First-principles data

HSE06 run on CuBSSe in I212121, neutral S-on-B antisite, 32-atom cell finished: calculated widest gap near the Fermi level = 1.073 eV, calculated gap between filled and empty levels = 0.000 eV
AM05 run on Sc2GeTe4 in C2/m, Pb substituting for Ge, 1 in 5 (remark: doubtful: it includes the strain energy of another functional's geometry) finished: substitution energy = -0.41 eV
HSE06 run on Co2Te2ClBr in Pmm2, No. 25 finished: spin polarisation near the Fermi level = -12.53 %, largest spin moment on one atom = 0.877 μB
PET-OMat-S (machine-learned potential) run on Co3Ga4 in R-3m, No. 166, (0001) face, t_film = 6.4 Å finished: surface energy = 1.28 J/m2
r²SCAN run on NbCoAl in Pnma, (010) surface, 3.9 Å film finished: density of states within about 0.2 eV of the Fermi level = 0.787 states/eV per atom
HSE06 run on MnZn3Te4 in P-42m, P substituting for Te, 1 in 16 (remark: doubtful: the moment doesn't fit the electron count, so bands are partly filled on this k-mesh) finished: calculated widest gap near the Fermi level = 2.079 eV, calculated gap between filled and empty levels = 0.000 eV, net spin moment of the cell = 0.761 μB, largest spin moment on one atom = 4.410 μB
r²SCAN run on La2PdNiCu in P21/m, No. 11 finished: density of states within about 0.2 eV of the Fermi level = 0.674 states/eV per atom, shear modulus (Hill average) = 14.89 GPa, Young's modulus (Hill average) = 41.01 GPa, Poisson's ratio (Hill average) = 0.377, longitudinal speed of sound in a polycrystal = 3.131 km/s, transverse speed of sound in a polycrystal = 1.391 km/s
vdW-DF-C09 run on rhombohedral CrCl3 in R-3, sheet, 2 layers finished: largest spin moment on one atom = 2.793 μB